Calculated properties

[RPBE] alpha-elemental tantalum, interstitial helium (He(i)) diffusion, path: the lowest for long-range travel: migration barrier = 0.08 eV
[PBEsol on HSE06 geometries] BN (boron nitride) (F-43m, cubic), Si(B)–V(N) center, charge +1, spin 1/2, about Cs symmetry, nucleus: B with 4 N at 1.55 to 1.56 Å, 2.47 Å from the atom with the most spin, mean of 2 alike: ¹¹B Fermi contact term A_iso = 10.8 MHz, ¹¹B anisotropic hyperfine constant b (A∥ = a + 2b) = 1.76 MHz, ¹¹B quadrupolar coupling constant CQ = -0.15 MHz, spin density integrated over the atom's Voronoi cell = 0.014 electrons
[rev-vdW-DF2//r2SCAN+rVV10] adsorbate-free GaP(110), etch step CF3I(g) → CF2 (on 1 Ga) + F (on 1 Ga) + I (on 1 P) (CF3I breaking its C-I bond), A = 1.25 nm² per surface cell (remark: not checked against measurements): binding energy of the reactant on the surface before reaction (negative if bound) = -0.58 eV, reaction energy from the separated reactants to the product = -0.39 eV
[r2SCAN ΔSCF] monoclinic hafnium(IV) oxide (P2_1/c, monoclinic), La(Hf)–Li(i) center, charge 0, atom: Hf with 7 O at 2.00 to 2.40 Å and 1 Li at 2.50 Å, 2.5 Å from the defect (remark: such values missed their lab check, which had only other elements; the frozen core may make Hf's shifts 10 to 20% too large): Hf 4f core-level shift relative to the perfect crystal = -0.10 eV, initial-state contribution to the Hf 4f core-level shift relative to the perfect crystal = -0.09 eV, final-state term of the Hf 4f CLS (referenced to the defect-free bulk) = -0.01 eV
[r2SCAN+rVV10//rev-vdW-DF2] reaction Rh(Me-amd)(CO)2* → Rh(Me-amd)(CO)* + CO* on Rh(111) precovered with 10.2 O per nm², 1.57 nm² cell, Me-amd: N,N'-dimethylacetamidinate (remark: the same calculation in rev-vdW-DF2 missed its lab check on clean surfaces' barriers; the slab's lower magnetic state isn't used): transition-state energy relative to the adsorbed reactant = 0.53 eV, ETS relative to the gas-phase reactant = -2.08 eV, coverage-induced shift of the transition-state energy from its clean-surface value, both relative to the gas phase = 1.87 eV
[HSE06 ΔSCF] monoclinic HfO2(001) on amorphous SiO2, added F atom (bonded to 2 Hf at 2.08 to 2.10 Å with an angle of 153°; 0.9 Å into the monoclinic HfO2 from the interface) at an O vacancy with added 2 F (charge 0; 0.1 Å into the amorphous SiO2 from the interface) in a stack (remark: atoms' shifts narrowly missed their lab check; one small model of the interface; atoms move off their sites): core-level F 1s binding energy (from the valence band maximum of monoclinic HfO2, calibrated to one measured line) = 682.35 eV
[RPBE on rescaled rev-vdW-DF2 geometries] subsurface F_i at the Si-terminated hexagonal MoSi2(10-11) surface, weakest-bound of 7 F_ads per cell (9.8 nm⁻²) taken to its lowest-energy F_sub site ≤ 2.15 Å deep, the rest remaining F_ads (remark: the same calculation in rev-vdW-DF2 missed its lab check on pure metals; a whole plane shifted sideways, so it may depend on the slab's size; reference state: metastable, as a structure with a displaced host atom lies lower): energy with respect to surface-adsorbed F = 4.03 eV
[r2SCAN+rVV10] P42/nmc tetragonal ZrO2:N (3.12% of anion sites) with charge-compensating V_O (1.56% of O sites), lattice-matched to the (111) plane of the polar phase at +2% biaxial strain, in its own lowest-energy orientation, Zr32O61N2 supercell (remark: this method missed its lab check; the tetragonal cell is distorted, and is tetragonal only on average): relative energy with respect to the ferroelectric Pca2_1 film = 3.0 meV per formula unit